Simulation summary

cubic FeLa2ScSe6 (Fm-3m) by DFT-PBEsol -> density of states N(E) averaged over approximately EF ± 0.2 eV 0.569 states/eV per atom, spin polarization near the Fermi level -83.34 %, maximum local spin moment 0.896 μB
TiVCSi (P-3m1), -1.6% uniaxial strain along [0001] by DFT-r2SCAN -> density of states N(E) averaged over approximately EF ± 0.2 eV 0.428 states/eV per atom, total energy per atom referenced to zero strain 2.685 meV atom⁻¹, longitudinal stress in uniaxial tension (+) or compression (−) -4.761 GPa
tetragonal FeMoV6 (P4/mmm), (001)-plane biaxial strain: +2.4% by r²SCAN+rVV10 -> density of states N(E) averaged over approximately EF ± 0.2 eV 1.030 states/eV per atom
trigonal CoPd2Si4Ti2 (P-3m1), uniaxially strained by -0.8% along [11-20] by v2-sregTM -> density of states N(E) averaged over approximately EF ± 0.2 eV 0.590 states/eV per atom